At the PW91 level, a sheet of SnPtS2Se2 (+0.8% biaxial strain in its plane) shows an electron affinity of 4.67 eV.